Simulation summary

According to PET-OMat-S (machine-learned potential), a (11-20)-oriented surface of Ge5Si2C3 (No. 160) (5.2-Å-thick slab) has a surface energy of 0.7 J/m².

At the DFT (PBEsol) level, Sn2GeSi (No. 160) shows a density of states within about 0.4 eV of the Fermi level of 0.210 states/eV per atom.

At the DFT (PBEsol) level, a (001)-oriented surface of Au (10.4-Å-thick slab) shows a surface energy of 1.2 J/m². In the lab, Au (Fm-3m) shows a mean surface energy of 1.4 J/m² (solid-vapor).

According to rev-vdW-DF2, an isolated sheet of Ge2SSe (No. 11) (4L) (remark: doubtful) has an electron effective mass of 2.03 electron masses.